| Compound | Space group | System | Method | Remark | Result |
|---|---|---|---|---|---|
| monoclinic HfO2 | P21/c | interstitial H next to interstitial O, net spin 1 μB at charge +2 and 0 μB at charge +1, in a metastable form at charge +2 | HISS | the pair isn't bound at some charges; one charge is only metastable; the host itself traps this carrier about as well; this method missed its lab check | transition level above valence band (+2/+1) 0.53 eV; transition level below conduction band (+2/+1) 6.05 eV |
| N<sub>2</sub>H<sub>4</sub> on Rh(100) | - | - | optB88-vdW//rev-vdW-DF2 | the same calculation in rev-vdW-DF2 missed its lab check on binding energies | harmonic free energy of adsorption at 10 Pa (200 °C) -0.36 eV; harmonic free energy of adsorption at 10 Pa (300 °C) -0.10 eV; harmonic free energy of adsorption at 10 Pa (400 °C) 0.15 eV |
| hexagonal ZnO (P63mc) in which Ti substitutes for 1.39% of the Zn (dopant concentration 5.9×10²⁰ cm⁻³) | - | neutral dopants in a periodic supercell, undoped r2SCAN lattice parameters, without SOC | DFT-r2SCAN | the same calculation in HSE06 missed its lab check | computed change in the band gap (undoped host with as many electrons in jellium) -0.025 eV; rise of the absorption edge (undoped host with as many electrons in jellium) 1.335 eV; optical effective mass (undoped host with as many electrons in jellium) 0.469 m_e; unscreened plasma energy (undoped host with as many electrons in jellium) 1.86 eV |
| gaseous ZnHMe | - | name: hydrido(methyl)zinc | binary-encounter-Bethe (BEB) theory on G0W0 levels//ωB97X-D3(BJ) | not checked against measurements | electron energy at the peak of the ionization cross section 79 eV |
| SiHI<sub>2</sub>* on Si-terminated CoSi<sub>2</sub>(111) at a preadsorbed EtCp coverage of 3.4 nm⁻² | - | lateral cell area: 1.49 nm² | rev-vdW-DF2 | the layer has a lower arrangement that the search missed | net Bader charge on the adsorbate -0.16 e; work function change on adsorption 0.48 eV; highest harmonic wavenumber of the adsorbate 2063 cm-1 |
| single Sn impurity in porous organosilicate glass (SiCOH) with methyl groups numbering two-thirds of the Si atoms | - | charge state +1, E<sub>F</sub> at midgap, averaged over the lowest-energy site of each cell | HSE06 on r2SCAN geometries | not checked against measurements; the glass is a bond-switching model | solution energy (against a free Sn atom) -0.88 eV |
| H-saturated Si<sub>0.5</sub>Ge<sub>0.5</sub>(100)-(2×1) with one H per dimerized surface atom | - | band of the bend of GeH bonded to Ge and two Si (2 modes per cell) at the reacting site after the step Si-H* + MoO2Cl2 → Si-MoO2Cl* + HCl, A<sub>cell</sub> = 1.2 nm² | rev-vdW-DF2 | not checked against measurements; one random arrangement of the alloy; the product may have lower forms | infrared intensity (per cell, field normal to the surface) 0.4 km/mol |
| cubic In<sub>2</sub>O<sub>3</sub> | - | Mg<sub>In</sub>-Sn<sub>In</sub> pair, charge +1, spin 1/2, on the In site with 6 O at a mean 2.18 Å and the In site with 6 O at a mean 2.19 Å, about C1 symmetry, nucleus: O with 1 Mg at 2.09 Å and 2 In at 2.29 Å, with the most spin | DFT-HSE06 | - | principal ¹⁷O hyperfine value (smallest in size) 64.2 MHz; principal ¹⁷O hyperfine value (middle in size) 66.4 MHz; principal ¹⁷O hyperfine value (largest in size) -276 MHz; core-polarization part of the isotropic ¹⁷O hyperfine coupling 98.5 MHz |
| Cu | Fm-3m, no. 225 | atomic bromine adsorbed on the (100) surface, unreconstructed vicinal (9 -1 1) surface, steps along [011], terrace width 11.4 Å, one Br per 7.6 Å of step length, Br at a mid-terrace site coordinated to 2 terrace Cu | DFT-PBEsol | - | height above the unrelaxed terrace 2.03 Å; shortest Br-Cu distance 2.39 Å |
| an interstitial N2 molecule in amorphous InGaZnO4 of low density (5.53 g/cm³) | - | - | DFT-r2SCAN | a learned potential made the glass; not checked against measurements; a lower hop is often missed; one hop doesn't show how mobile it is | standard deviation over sites beside voids of the lowest single-hop barrier (charge 0, N2 moves to another place) 0.95 eV |
| monoclinic ZrO<sub>2</sub> | P2<sub>1</sub>/c, no. 14 | Ge<sub>Zr</sub>-O<sub>i</sub> pair, charge +2, at a 3-fold site of O, C1 symmetry, local vibrational mode: the highest of 2, mainly a stretch of O-O | PBEsol at r2SCAN's lattice | its lab check passed, but had no case like this | harmonic wavenumber 876 cm-1 |
| formation of RuHCl2I(CO)2 from RuCl2(CO)2 and HI by gas-phase oxidative addition | - | - | transition-state theory with Eckart tunneling on r2SCAN-D4//ωB97X-D3(BJ) | the same calculation in ωB97M-V missed its lab check on rates; one step's saddle wasn't found in DFT; may be far slower at low pressure | log10 of the rate constant in cm³ molecule⁻¹ s⁻¹ (100 °C, high-pressure limit) -24.7; log10 of the rate constant in cm³ molecule⁻¹ s⁻¹ (200 °C, high-pressure limit) -22.2; log10 of the rate constant in cm³ molecule⁻¹ s⁻¹ (300 °C, high-pressure limit) -20.5; log10 of the rate constant in cm³ molecule⁻¹ s⁻¹ (400 °C, high-pressure limit) -19.3 |
| beta-Si<sub>3</sub>N<sub>4</sub> | - | Cd<sub>Si</sub> defect, charge 0, spin 1, about Cs symmetry, nucleus: N with 2 Si at 1.71 Å and 1 Cd at 2.13 Å, 3.22 Å from the atom with the most spin | DFT-HSE06 | - | isotropic ¹⁴N hyperfine coupling a 11.1 MHz; axial ¹⁴N hyperfine coupling b (A∥ = a + 2b) 16.4 MHz; quadrupole coupling eQVzz/h of ¹⁴N 4.31 MHz; field-gradient asymmetry η 0.59; net spin on the atom (in its Voronoi cell) 0.669 electrons; net s spin on the atom (in its PAW sphere) 0.016 electrons |
| hydroxylated (0001) slab of wurtzite ZnO (bridging OH: 5.6 nm⁻²) | - | surface O atom (bonded to H and Zn, and to Si of the adsorbate; donating an H bond to O; 0.6 Å above the adsorbate-free surface's top heavy atom) beside intact adsorbed SiF4, areal coverage of 0.92 per square nanometer | HSE06 ΔSCF on r2SCAN+rVV10 geometries | its lab check passed, but had no case like this; the slab has an unscreened polarization field; the slab's own field lowers the top's lines by roughly 0.2 eV against the substrate's; a bond of the surface opens | core-level O 1s binding energy (from the vacuum level of the adsorbate-free surface, calibrated to one measured line) 535.50 eV; core-level O 1s binding-energy shift (relative to the substrate's own line) 2.39 eV |
| bare Ir(111) | - | Cl atom (bonded to 2 Ir of the surface) of the adsorbed product of the step MoCl4* → MoCl3* + Cl* (earlier: MoCl5 dissociates at its bond to Cl), coverage 0.98 per nm² | r2SCAN ΔSCF on r2SCAN+rVV10 geometries | not checked against measurements; the product may have lower forms | core-level Cl 2p3/2 binding-energy shift (relative to Cl bonded to H in gaseous HCl, after adding the adsorbate-free surface's work function) -3.75 eV; initial-state part of the Cl 2p3/2 shift (relative to Cl bonded to H in gaseous HCl, after adding the adsorbate-free surface's work function) 0.95 eV; final-state (screening) part of the Cl 2p3/2 shift (relative to Cl bonded to H in gaseous HCl, after adding the adsorbate-free surface's work function) -4.70 eV |
| AlN(0001) with a 3:4 ratio of adsorbed F to top-layer Al | - | surface Al atom (bonded to 3 N, and to C of the adsorbate; 1.8 Å below the adsorbate-free surface's top heavy atom; one of 2 alike) beside intact adsorbed SiMe3Cl, areal coverage of 1.00 per square nanometer | PBEsol ΔSCF on r2SCAN+rVV10 geometries | its lab check passed, but had no case like this; the slab has an unscreened polarization field; the slab's own field lowers the top's lines by roughly 0.55 eV against the substrate's; its calibration, in a metal, may not carry over; at best metastable, as a reacted form is lower; a bond of the surface opens | core-level Al 2p3/2 binding energy (from the vacuum level of the adsorbate-free surface, calibrated to one measured line) 80.51 eV |